rSCAN gives trigonal YGaN2(11-20) [P3m1, No. 156] (d_slab = 3.5 Å) an electron affinity of 1.9 eV.

DFT-LDA predicts that the (100) surface of MgCdZnTe3 [Imm2] (8.9 Å film) has an electron affinity of 4.0 eV.

HISS predicts that the (110) surface of K2NaCrF6 [Fm-3m] (11.7 Å film) has an electron affinity of 1.6 eV.

HSE06 hybrid DFT predicts that rhombohedral AgInSe2(11-20) [R-3m, No. 166] (d_slab = 3.9 Å) has an electron affinity of 3.3 eV.

HISS gives rhombohedral InAl4AsSb4(11-20) [R3m, No. 160] (d_slab = 6.5 Å) an electron affinity of 4.7 eV.

GGA-PBEsol gives monoclinic In2PSb(010) [Cm, No. 8] (d_slab = 10.9 Å) an electron affinity of 4.1 eV.

WC predicts that orthorhombic NaCaClBr2(100) [Cmcm, No. 63] (d_slab = 8.2 Å) has an electron affinity of 2.7 eV.

HSE06 hybrid DFT predicts that the (100) surface of In2Al3N5 [C2] (3.6 Å film) has an electron affinity of 4.1 eV.

HSE06 hybrid DFT predicts that cubic MgTiIrAl(110) [F-43m, No. 216] (d_slab = 4.4 Å) has an electron affinity of 4.0 eV.

GGA-PBEsol gives cubic Cs2NaTiF6(110) [Fm-3m, No. 225] (d_slab = 9.3 Å) an electron affinity of 2.0 eV.

HSE06 hybrid DFT predicts that monoclinic AuSbTe(110) [C2/c, No. 15] (d_slab = 12.6 Å) has an electron affinity of 4.3 eV.

DFT-LDA predicts that the (100) surface of stannite Cu2CdSiTe4 [I-42m] (9.1 Å film) (remark: doubtful: the cells may differ in a second way, such as a distortion that only some of them made, so their differences needn't come from the stated change) has an electron affinity of 4.7 eV.